Calculated properties

We ran r²SCAN on silver metaborate [Cc] (remark: signs depend on the cell's orientation) and found that its Pockels coefficient r31 is 0.25 pm/V, its Pockels coefficient r21 is 0.22 pm/V, its Pockels coefficient r62 is -0.06 pm/V and its Pockels coefficient r51 is 0.01 pm/V.
We ran r²SCAN on ZnMg2Se2S [Cmc21] (remark: signs depend on the cell's orientation) and found that its Pockels coefficient r42 is -0.27 pm/V, its Pockels coefficient r23 is -0.26 pm/V, its Pockels coefficient r13 is -0.22 pm/V, its Pockels coefficient r51 is -0.20 pm/V and its Pockels coefficient r33 is -0.05 pm/V.
When Ta7BiO19 [P6322] is calculated with r²SCAN (remark: signs depend on the cell's orientation), the Pockels coefficient r41 is -1.12 pm/V.
When Li4Al3Ge3O12I [P-43n] is calculated with r²SCAN (remark: signs depend on the cell's orientation), the Pockels coefficient r41 is -0.72 pm/V.
When Ag4(SO4)Te [P213] is calculated with r²SCAN (remark: signs depend on the cell's orientation), the Pockels coefficient r41 is 2.24 pm/V.
When GaCd2AgS4 [Pmn21] is calculated with r²SCAN (remark: signs depend on the cell's orientation), the Pockels coefficient r33 is 3.17 pm/V, the Pockels coefficient r23 is -1.66 pm/V, the Pockels coefficient r13 is -1.66 pm/V, the Pockels coefficient r42 is -1.51 pm/V and the Pockels coefficient r51 is -1.50 pm/V.
We ran r2SCAN and r2SCAN+rVV10 on Ag2Al2Te3Se [C2] (remark: signs depend on the cell's orientation) and found that its Pockels coefficient r43 is -2.85 pm/V, its Pockels coefficient r32 is -2.84 pm/V, its Pockels coefficient r63 is -2.28 pm/V, its Pockels coefficient r12 is 2.19 pm/V, its Pockels coefficient r52 is -2.11 pm/V and its Pockels coefficient r61 is 2.00 pm/V.
When germanium difluoride [P212121] is calculated with r2SCAN and r2SCAN+rVV10 (remark: signs depend on the cell's orientation), the Pockels coefficient r63 is 6.64 pm/V, the Pockels coefficient r52 is 3.06 pm/V and the Pockels coefficient r41 is 2.25 pm/V.
When Ag2CaGeS4 [I222] is calculated with r²SCAN (remark: signs depend on the cell's orientation), the Pockels coefficient r63 is 2.97 pm/V, the Pockels coefficient r41 is 2.56 pm/V and the Pockels coefficient r52 is 1.59 pm/V.
We ran r2SCAN and r2SCAN+rVV10 on Ga2BaSiSe6 [P1] (remark: signs depend on the cell's orientation) and found that its Pockels coefficient r31 is 0.50 pm/V, its Pockels coefficient r41 is 0.47 pm/V, its Pockels coefficient r52 is 0.37 pm/V, its Pockels coefficient r63 is 0.35 pm/V, its Pockels coefficient r53 is 0.32 pm/V and its Pockels coefficient r13 is 0.21 pm/V.
We ran r²SCAN on SnB2O3F2 [P31m] (remark: signs depend on the cell's orientation) and found that its Pockels coefficient r33 is 4.90 pm/V, its Pockels coefficient r51 is 2.31 pm/V, its Pockels coefficient r13 is 1.93 pm/V and its Pockels coefficient r11 is 0.30 pm/V.
We ran r2SCAN and r2SCAN+rVV10 on zinc-blende silver iodide (remark: signs depend on the cell's orientation) and found that its Pockels coefficient r41 is -4.23 pm/V.
When GeAsP [P21] is calculated with r2SCAN and r2SCAN+rVV10 (remark: signs depend on the cell's orientation), the Pockels coefficient r52 is 1.78 pm/V, the Pockels coefficient r41 is 1.74 pm/V, the Pockels coefficient r63 is 1.08 pm/V, the Pockels coefficient r32 is -0.94 pm/V, the Pockels coefficient r12 is -0.83 pm/V and the Pockels coefficient r61 is -0.49 pm/V.
We ran r²SCAN on CuAlGeS4 [I-4] (remark: signs depend on the cell's orientation) and found that its Pockels coefficient r41 is 3.01 pm/V, its Pockels coefficient r63 is 2.43 pm/V, its Pockels coefficient r51 is -2.01 pm/V and its Pockels coefficient r13 is -1.78 pm/V.
When Pb4ZrTi3O12 [I4mm] is calculated with r²SCAN (remark: signs depend on the cell's orientation), the Pockels coefficient r51 is -24.2 pm/V, the Pockels coefficient r13 is -7.54 pm/V and the Pockels coefficient r33 is -3.84 pm/V.
We ran r²SCAN on Y5Lu3O12 [P1] (remark: signs depend on the cell's orientation) and found that its Pockels coefficient r61 is 0.03 pm/V, its Pockels coefficient r51 is 0.02 pm/V, its Pockels coefficient r23 is 0.02 pm/V, its Pockels coefficient r52 is -0.01 pm/V, its Pockels coefficient r63 is -0.01 pm/V and its Pockels coefficient r22 is -0.01 pm/V.
When orthorhombic SiP [Cmc21] is calculated with r2SCAN and r2SCAN+rVV10 (remark: signs depend on the cell's orientation), the Pockels coefficient r42 is 0.22 pm/V, the Pockels coefficient r23 is 0.20 pm/V, the Pockels coefficient r51 is 0.16 pm/V, the Pockels coefficient r13 is 0.12 pm/V and the Pockels coefficient r33 is -0.03 pm/V.
We ran r²SCAN on AlPO4 [P21] (remark: signs depend on the cell's orientation) and found that its Pockels coefficient r12 is 0.23 pm/V, its Pockels coefficient r41 is -0.20 pm/V, its Pockels coefficient r52 is -0.17 pm/V, its Pockels coefficient r63 is -0.14 pm/V, its Pockels coefficient r43 is 0.12 pm/V and its Pockels coefficient r61 is 0.09 pm/V.
When BGSe [Pc] is calculated with r2SCAN and r2SCAN+rVV10 (remark: signs depend on the cell's orientation), the Pockels coefficient r33 is -4.31 pm/V, the Pockels coefficient r23 is 2.37 pm/V, the Pockels coefficient r51 is 2.20 pm/V, the Pockels coefficient r13 is 2.10 pm/V, the Pockels coefficient r42 is 2.03 pm/V and the Pockels coefficient r53 is -1.80 pm/V.